Calculated properties

wurtzite gallium nitride, S_{N}-V_{N} associate, defect charge +1, C1 point symmetry by HSE06 at r2SCAN's lattice => mean separation of the defect's sulfur atom from 4 neighbouring gallium atoms 2.283 Å